r²SCAN predicts that an O atom (bonded to 2 In and 1 Ga; 1.85 Å from the defect) at an O vacancy holding two H (charge +2; as one H on metal and a hydroxyl; the missing O was bonded to 2 In and 2 Ga; nearest metals Ga at 1.8 Å, In at 2.0 Å, Ga at 2.4 Å, In at 2.6 Å and In at 3.7 Å) in InGaZnO$_{4}$ (amorphous, quench rate = 270 K/ps) (remark: such values missed their lab check; a learned potential made the glass) has a ¹⁷O QCC (C_Q) of 3.56 MHz and an EFG asymmetry parameter η of 0.51.
r2SCAN+rVV10 gives a substrate-free HfO$_{2}$ film with a thickness of 8 cation layers, cut parallel to the (101) plane of the polar Pca21 crystal (polarization along c, 1 NH$_{2}$⁻ adsorbed on the positive surface and 1 H⁺ on the negative surface per 36 Å² cell) (remark: not checked against measurements) an interlayer separation Δz between cation planes 1 and 2 (plane 1 at the positive polar surface) of 1.645 angstrom, an interlayer separation Δz between cation planes 2 and 3 (plane 1 at the positive polar surface) of 1.854 angstrom, an interlayer separation Δz between cation planes 3 and 4 (plane 1 at the positive polar surface) of 1.818 angstrom, an interlayer separation Δz between cation planes 4 and 5 (plane 1 at the positive polar surface) of 1.819 angstrom, an interlayer separation Δz between cation planes 5 and 6 (plane 1 at the positive polar surface) of 1.783 angstrom and an interlayer separation Δz between cation planes 6 and 7 (plane 1 at the positive polar surface) of 1.912 angstrom.
r²SCAN predicts that a Si-site vacancy adjacent to an O-site vacancy (V$_{\mathrm{Si}}$–V$_{\mathrm{O}}$) in α-quartz silica (space group P3$_{2}$21) (N↑ − N↓ equivalent to 0 μB at q = 0 and 1 μB at q = -1, higher-lying local minimum at q = -1) has an offset ΔQ of the potential energy curve minima for charge states 0 and -1 of 8.31 amu^½ Å and a maximum atomic displacement between charge states 0 and -1 of 0.98 angstrom.
r2SCAN+rVV10//rev-vdW-DF2 gives scission of surface-bound CCHCHC into surface-bound CHCHC and a carbon adatom on Ru(0001) (remark: not checked against measurements) a ΔE$_{r}$ (each adsorbed species calculated separately) of 0.14 eV.